Simulation summary

RPBE + harmonic transition-state theory on rescaled r2SCAN geometries and vibrations run on Ni2Al3 (P-3m1), Cl interstitial migration, along the fastest axis, parallel to the (001) plane, HCl and H2 partial pressures of 1 bar each, dilute-solution approximation, compound formation neglected (remark: not checked against measurements; the lowest interstitial has a host atom off its site, which may take a high barrier to reach; in the undisturbed crystal it would dissolve less, bind to vacancies much more strongly and perhaps move faster; one hop wasn't confirmed by a DFT saddle, so a barrier may be higher; reaching this path from the most stable site may cost more) finished: base-10 logarithm of the permeability in atoms per meter per second at 100 °C = -35.9, base-10 logarithm of the permeability in atoms per meter per second at 400 °C = -12.1, base-10 logarithm of the permeability in atoms per meter per second at 800 °C = -1.0
RPBE + harmonic transition-state theory on rescaled r2SCAN geometries and vibrations run on Mo2C (molybdenum hemicarbide) (Pbcn), S interstitial migration, in its stable configuration S displaces C and occupies its site, along [001], where diffusion is fastest, S2 pressure of 1 bar, dilute limit assumed, compound formation neglected (remark: not checked against measurements; the lowest interstitial has a host atom off its site, which may take a high barrier to reach; in the undisturbed crystal it would dissolve less, bind to vacancies more strongly and perhaps move faster; one saddle of the network is mostly a move of host atoms, with an assumed prefactor; reaching this path from the most stable site may cost more) finished: base-10 logarithm of the permeability in atoms per meter per second at 100 °C = -35.6, base-10 logarithm of the permeability in atoms per meter per second at 400 °C = -12.1, base-10 logarithm of the permeability in atoms per meter per second at 800 °C = -1.2
r2SCAN+rVV10 + harmonic transition-state theory on rescaled r2SCAN geometries and vibrations run on WN (tungsten mononitride) (Pm-3m), F interstitial migration, resting configuration: F substitutes for N and expels it, in 1 bar HF + 1 bar H2, ideal dilute solution without compound formation (remark: not checked against measurements; the lowest interstitial has a host atom off its site, which may take a high barrier to reach; in the undisturbed crystal it would dissolve less, bind to vacancies much more strongly and perhaps move faster; a lower path may have been missed; reaching this path from the most stable site may cost more) finished: base-10 logarithm of the permeability in atoms per meter per second at 800 °C = -11.2